DFT (r2SCAN) gives orthorhombic V2Pd8Si [#71] a plasma frequency of 2.63 eV, a rms Fermi velocity of 2.43 ×10⁵ m/s, a resistivity times mean free path of 19.7 ×10⁻¹⁶ Ω m², a lowest plasma frequency of 1.58 eV, a highest plasma frequency of 3.63 eV and a resistivity times mean free path along best axis of 12.9 ×10⁻¹⁶ Ω m².

DFT (r2SCAN) gives orthorhombic Sc11Mg9Ni4 [#65] a mean Bader charge (Sc) of 1.12 e and a mean Bader charge (Ni) of -2.94 e.

DFT (r2SCAN) predicts that YAg2SbSe4 [P2/m] has an energy of formation of -0.80 eV/atom.

DFT (r2SCAN) predicts that trigonal Rb2IrF6 [#164] has a bulk modulus of 30 GPa.

r²SCAN+rVV10 gives rhombohedral Eu2SnBr6 [#166] a spin polarisation of current of -24 %.

DFT (r2SCAN) gives La2NiPdP2 [P-6m2] a unscreened plasma energy of free electrons of 2.55 eV, a least unscreened plasma energy over polarisations of 1.32 eV, a lowest plasmon of 14.36 eV, a sunlight absorbed by an opaque piece of 56 %, a daylight through a 10 nm film of 29 % and a width of hyperbolic range of 0.18 eV.

DFT (r2SCAN) predicts that Ti4Cr2Zn3C3 [C2/c] has a states at the Fermi level per eV per atom of its element (Ti 3d) of 0.55, a states at the Fermi level per eV per atom of its element (Cr 3d) of 0.83, a states at the Fermi level per eV per atom of its element (Zn 3d) of 0.012 and a states at the Fermi level per eV per atom of its element (C 2p) of 0.074.

r²SCAN+rVV10 predicts that GaI2 [R3c] has a hole mass (in the ab plane) of 6.7 m_e and a hole mass (along c) of 1.4 m_e.

DFT (r2SCAN) gives HfRuP [Pnma] an electrons per atom (filled shells, Hf 5d) of 3.1, a band centre from the Fermi level (filled shells, Hf 5d) of -3.15 eV, an electrons per atom (filled shells, Ru 4d) of 7.3, a band centre from the Fermi level (filled shells, Ru 4d) of -2.94 eV, an electrons per atom (filled shells, P 3p) of 3.5 and a band centre from the Fermi level (filled shells, P 3p) of -5.25 eV.

DFT (r2SCAN) predicts that tetragonal CaLaY2Fe [#123] has a states at the Fermi level per eV per atom of its element (Ca 3d) of 0.50, a states at the Fermi level per eV per atom of its element (La 5d) of 0.83, a states at the Fermi level per eV per atom of its element (La 4f) of 0.083, a states at the Fermi level per eV per atom of its element (Y 4d) of 0.68 and a states at the Fermi level per eV per atom of its element (Fe 3d) of 0.33.

r²SCAN+U gives triclinic K4HgPu3O12 [#2] a net moment of 0.00 μB/atom.

DFT (r2SCAN) predicts that rhombohedral BaCa2Zn2Ge2 [#166] has a reflectance (450 nm) of 50 %, a reflectance (550 nm) of 46 %, a reflectance (633 nm) of 39 % and a reflectance (650 nm) of 38 %.

DFT (r2SCAN) predicts that monoclinic Na2AmS3 [#12] has a sizes of spin moments (with spin-orbit coupling, Am) of 5.23 μB, a sizes of spin moments (with spin-orbit coupling, S) of 0.20 μB and a net spin moment (with spin-orbit coupling) of 4.86 μB per formula unit.

DFT (r2SCAN) predicts that Hf5Mn4Al [P4/mmm] has an electrons per atom (filled shells, Hf 5d) of 3.2, a band centre from the Fermi level (filled shells, Hf 5d) of -2.16 eV, an electrons per atom (filled shells, Mn 3d) of 5.9, a band centre from the Fermi level (filled shells, Mn 3d) of -1.82 eV, an electrons per atom (filled shells, Al 3p) of 2.4 and a band centre from the Fermi level (filled shells, Al 3p) of -2.91 eV.

DFT (r2SCAN) gives trigonal CsHg(SO4)2 [#147] a magnetisation of 0.059 T and a spin polarisation at Fermi level of -100 %.

DFT (r2SCAN) gives LaMg9Rh3 [C2/m] an interband ε2 (0.5 eV) of 112, an interband ε2 (0.75 eV) of 63, an interband ε2 (1 eV) of 44, an interband ε2 (1.25 eV) of 27, an interband ε2 (1.5 eV) of 18 and an interband ε2 (2 eV) of 15.